Compound; System; Method; Remark; Quadrupole coupling C_Q of ¹⁷O [MHz]
glassy InGaZnO₄; "O atom (bonded to 2 In, 1 Ga and 1 Zn; 3.06 Å from the defect) at interstitial H (charge -1; as a hydroxyl; nearest metals Ga at 2.4 Å, Ga at 2.6 Å, Zn at 2.9 Å, In at 2.9 Å and Zn at 3.0 Å)"; HSE06 on r2SCAN geometries; "such values missed their lab check; a learned potential made the glass; it may ionize in a larger cell; metals trap two of the electrons, and in HSE06 such forms are almost never as stable as charge +1; includes a lasting rearrangement of the glass"; 5.18